Computed values

When GaMn₂ (I4/mmm, no. 139) is calculated with DFT (r2SCAN), the calculated density is 6.85 g/cm3, the energy relative to competing phases is 51 meV atom⁻¹, the cohesive energy E_c is 3.24 eV per atom and the density of states at the Fermi level is 0.82 per eV per atom. When CaSn₃Te₄ (P4/mmm, no. 123) is calculated with r2SCAN+rVV10, the calculated density is 5.89 g/cm3, the energy relative to competing phases is 13 meV atom⁻¹ and the cohesive energy E_c is 3.51 eV per atom. When rock-salt strontium monosulfide is calculated with DFT (r2SCAN), the calculated density is 3.60 g/cm3, the energy relative to competing phases is -381 meV atom⁻¹ and the cohesive energy E_c is 4.84 eV per atom. In the lab, it shows a density of 3.7 g/cm³ (cubic, 288 K) and a cohesive energy of 4.65 eV per atom (from formation heats). We ran r2SCAN+rVV10 on RbTe₄ (P2₁/c, no. 14) and found that its calculated density is 5.09 g/cm3, its energy relative to competing phases is 15 meV atom⁻¹ and its cohesive energy E_c is 2.60 eV per atom. We ran DFT (r2SCAN) on half-Heusler FeTeTi and found that its calculated density is 7.70 g/cm3, its energy relative to competing phases is 150 meV atom⁻¹ and its cohesive energy E_c is 4.28 eV per atom. We ran OFR2 on Fe₁₁Si₅ (Pm-3m, no. 221) and found that its calculated density is 7.50 g/cm3 and its density of states at the Fermi level is 0.87 per eV per atom. When B₂CaRu₂ (Fddd, no. 70) (nonmagnetic calculation) is calculated with DFT (r2SCAN), the calculated density is 6.06 g/cm3, the cohesive energy E_c is 5.80 eV per atom and the density of states at the Fermi level is 0.489 per eV per atom. When Co3PdTe8 (P2/m) is calculated with r2SCAN+rVV10, the calculated density is 7.83 g/cm3, the energy relative to competing phases is 35 meV atom⁻¹, the cohesive energy E_c is 3.45 eV per atom and the density of states at the Fermi level is 0.54 per eV per atom. When AsNiZr₂ (P2₁/m, no. 11) is calculated with DFT (r2SCAN), the calculated density is 7.44 g/cm3, the energy relative to competing phases is -15 meV atom⁻¹, the cohesive energy E_c is 5.66 eV per atom and the density of states at the Fermi level is 0.62 per eV per atom. We ran r2SCAN+rVV10 on aluminium antimonide (AlSb) (F-43m, no. 216) and found that its calculated density is 4.23 g/cm3, its energy relative to competing phases is -238 meV atom⁻¹ and its cohesive energy E_c is 3.51 eV per atom. As measured, AlSb (F-43m) has a density of 4.3 g/cm³ (zincblende, 300 K) and a cohesive energy of 3.6 eV per atom. We ran DFT (r2SCAN) on Cu₃HfSe₄ (P-43m, no. 215) and found that its calculated density is 6.18 g/cm3, its energy relative to competing phases is 74 meV atom⁻¹, its cohesive energy E_c is 4.15 eV per atom and its density of states at the Fermi level is 0.96 per eV per atom. We ran DFT (r2SCAN) on alpha′-CoFe and found that its calculated density is 8.34 g/cm3, its energy relative to competing phases is -21 meV atom⁻¹, its cohesive energy E_c is 4.91 eV per atom and its density of states at the Fermi level is 0.32 per eV per atom. In experiments on it, the density is 8.2 g/cm³ (wairauite).